Calculated properties

compound; case; method; remark; result
molecular O2 at an interstitial site in a-In-Zn-O (In:Zn atomic ratio 5:1); E_F = E_C, O2 gas reference; HSE06; "a learned potential made the glass; not checked against measurements, and a related check on crystals missed; without dispersion"; "site-to-site spread (1σ) in formation energy next to voids for charge state 0 0.27 eV; site-to-site spread (1σ) in formation energy next to voids for charge state -1 0.37 eV; site-to-site spread (1σ) in formation energy next to voids for charge state -2 0.39 eV"
interstitial O2 molecule in amorphous In-Ga-Zn oxide (In:Ga:Zn = 5:1:3); E_F = E_C, O2 gas reference; HSE06; "a learned potential made the glass; not checked against measurements, and a related check on crystals missed; without dispersion"; "site-to-site spread (1σ) in formation energy next to voids for charge state 0 0.53 eV; site-to-site spread (1σ) in formation energy next to voids for charge state -1 0.29 eV; site-to-site spread (1σ) in formation energy next to voids for charge state -2 0.25 eV"
one added water molecule (whole or as two hydroxyls) in amorphous In-Ga-Zn oxide (In:Ga:Zn = 10:1:1); Fermi level at the conduction band minimum, against water vapour; HSE06; "a learned potential made the glass; not checked against measurements, and a related check on crystals missed; without dispersion"; "standard deviation over sites beside voids of the formation energy (charge 0, as two hydroxyls) 0.19 eV; standard deviation over sites beside voids of the formation energy (charge 0, as a whole molecule) 0.40 eV"
an interstitial H2 molecule in amorphous In-Ga-Zn oxide (In:Ga:Zn = 2:1:2); Fermi level at the conduction band minimum, against H2 gas; r2SCAN; "a learned potential made the glass; not checked against measurements"; site-to-site scatter (one standard deviation) of formation energies beside voids, with H2 remaining whole in charge state 0 0.12 eV
interstitial H2 molecule in InGaZnO4 (amorphous, low density, 4.75 g/cm³); E_F = E_C, H2 gas reference; HISS; "a learned potential made the glass; not checked against measurements"; site-to-site scatter (one standard deviation) of formation energies beside voids, with H2 remaining whole in charge state 0 0.03 eV
an interstitial H2 molecule in amorphous In-Ga-Zn oxide (In:Ga:Zn = 2:2:1); Fermi level at the conduction band minimum, against H2 gas; r2SCAN; "a learned potential made the glass; not checked against measurements"; site-to-site scatter (one standard deviation) of formation energies beside voids, with H2 remaining whole in charge state 0 0.12 eV
interstitial O2 in a-Ga2O3; E_F = E_C, O2 gas reference; DD-PBE0; "a learned potential made the glass; not checked against measurements, and a related check on crystals missed; without dispersion"; "site-to-site spread (1σ) in formation energy next to voids for charge state 0 0.52 eV; site-to-site spread (1σ) in formation energy next to voids for charge state -1 0.56 eV; site-to-site spread (1σ) in formation energy next to voids for charge state -2 0.37 eV"
molecular H2 at an interstitial site in a-Ga-Zn-O (Ga:Zn atomic ratio 1:2); E_F = E_C, H2 gas reference; r2SCAN; "a learned potential made the glass; not checked against measurements"; site-to-site scatter (one standard deviation) of formation energies beside voids, with H2 remaining whole in charge state 0 0.08 eV
one added water molecule (whole or as two hydroxyls) in amorphous In-Zn oxide (In:Zn = 1:3); Fermi level at the conduction band minimum, against water vapour; HISS; "a learned potential made the glass; not checked against measurements, and a related check on crystals missed; without dispersion; the sites that gave a value needn't be typical"; standard deviation over sites beside voids of the formation energy (charge 0, as a whole molecule) 0.35 eV
molecular N2 at an interstitial site in a-In-Zn-O (In:Zn atomic ratio 1:1); E_F = E_C, N2 gas reference; HISS; "a learned potential made the glass; not checked against measurements; without dispersion"; site-to-site spread (1σ) in formation energy next to voids for charge state 0 0.62 eV
interstitial O2 molecule in amorphous In-Ga-Zn oxide (In:Ga:Zn = 2:1:3); E_F = E_C, O2 gas reference; DD-PBE0; "a learned potential made the glass; not checked against measurements, and a related check on crystals missed; without dispersion"; "site-to-site spread (1σ) in formation energy next to voids for charge state 0 0.58 eV; site-to-site spread (1σ) in formation energy next to voids for charge state -1 0.40 eV; site-to-site spread (1σ) in formation energy next to voids for charge state -2 0.31 eV"
one added water molecule (whole or as two hydroxyls) in amorphous In-Zn oxide (In:Zn = 1:2); Fermi level at the conduction band minimum, against water vapour; DD-PBE0; "a learned potential made the glass; not checked against measurements, and a related check on crystals missed; without dispersion"; "standard deviation over sites beside voids of the formation energy (charge 0, as two hydroxyls) 0.35 eV; standard deviation over sites beside voids of the formation energy (charge 0, as a whole molecule) 0.27 eV"
one added water molecule (whole or as two hydroxyls) in amorphous In-Ga oxide (In:Ga = 1:2); Fermi level at the conduction band minimum, against water vapour; r2SCAN; "a learned potential made the glass; not checked against measurements, and a related check on crystals missed; without dispersion"; "standard deviation over sites beside voids of the formation energy (charge 0, as two hydroxyls) 0.47 eV; standard deviation over sites beside voids of the formation energy (charge 0, as a whole molecule) 0.33 eV"
molecular N2 at an interstitial site in a-In-Zn-O (In:Zn atomic ratio 1:5); E_F = E_C, N2 gas reference; HSE06; "a learned potential made the glass; not checked against measurements; without dispersion"; site-to-site spread (1σ) in formation energy next to voids for charge state 0 0.44 eV
interstitial O2 molecule in amorphous In-Ga-Zn oxide (In:Ga:Zn = 1:1:4); E_F = E_C, O2 gas reference; HSE06 (relaxed in HSE06); "a learned potential made the glass; not checked against measurements, and a related check on crystals missed; without dispersion"; "site-to-site spread (1σ) in formation energy next to voids for charge state 0 0.31 eV; site-to-site spread (1σ) in formation energy next to voids for charge state -1 0.33 eV; site-to-site spread (1σ) in formation energy next to voids for charge state -2 0.22 eV"
interstitial O2 molecule in amorphous In-Ga-Zn oxide (In:Ga:Zn = 2:1:1); E_F = E_C, O2 gas reference; HSE06 (relaxed in HSE06); "a learned potential made the glass; not checked against measurements, and a related check on crystals missed; without dispersion"; "site-to-site spread (1σ) in formation energy next to voids for charge state 0 0.56 eV; site-to-site spread (1σ) in formation energy next to voids for charge state -1 0.31 eV; site-to-site spread (1σ) in formation energy next to voids for charge state -2 0.31 eV"
interstitial N2 molecule in amorphous In-Ga-Zn oxide (In:Ga:Zn = 1:2:1); E_F = E_C, N2 gas reference; HSE06 (relaxed in HSE06); "a learned potential made the glass; not checked against measurements; without dispersion"; site-to-site spread (1σ) in formation energy next to voids for charge state 0 0.26 eV
interstitial O2 molecule in amorphous In-Ga-Zn oxide (In:Ga:Zn = 3:1:2); E_F = E_C, O2 gas reference; HSE06 (relaxed in HSE06); "a learned potential made the glass; not checked against measurements, and a related check on crystals missed; without dispersion"; "site-to-site spread (1σ) in formation energy next to voids for charge state 0 0.66 eV; site-to-site spread (1σ) in formation energy next to voids for charge state -1 0.31 eV; site-to-site spread (1σ) in formation energy next to voids for charge state -2 0.39 eV"
interstitial O2 molecule in amorphous In-Ga-Zn oxide (In:Ga:Zn = 3:1:1); E_F = E_C, O2 gas reference; r2SCAN; "a learned potential made the glass; not checked against measurements, and a related check on crystals missed; without dispersion"; "site-to-site spread (1σ) in formation energy next to voids for charge state 0 0.27 eV; site-to-site spread (1σ) in formation energy next to voids for charge state -1 0.32 eV; site-to-site spread (1σ) in formation energy next to voids for charge state -2 0.29 eV"
molecular H2 at an interstitial site in a-In-Ga-O (In:Ga atomic ratio 3:1); E_F = E_C, H2 gas reference; HSE06; "a learned potential made the glass; not checked against measurements"; site-to-site scatter (one standard deviation) of formation energies beside voids, with H2 remaining whole in charge state 0 0.07 eV
an interstitial H2 molecule in amorphous In-Ga oxide (In:Ga = 1:1); Fermi level at the conduction band minimum, against H2 gas; DD-PBE0; "a learned potential made the glass; not checked against measurements"; site-to-site scatter (one standard deviation) of formation energies beside voids, with H2 remaining whole in charge state 0 0.18 eV
interstitial O2 molecule in amorphous In-Ga-Zn oxide (In:Ga:Zn = 1:3:6); E_F = E_C, O2 gas reference; HISS; "a learned potential made the glass; not checked against measurements, and a related check on crystals missed; without dispersion"; "site-to-site spread (1σ) in formation energy next to voids for charge state 0 0.42 eV; site-to-site spread (1σ) in formation energy next to voids for charge state -1 0.32 eV; site-to-site spread (1σ) in formation energy next to voids for charge state -2 0.47 eV"
interstitial H2 molecule in amorphous In-Ga-Zn oxide (In:Ga:Zn = 3:2:1); E_F = E_C, H2 gas reference; HSE06; "a learned potential made the glass; not checked against measurements"; site-to-site scatter (one standard deviation) of formation energies beside voids, with H2 remaining whole in charge state 0 0.12 eV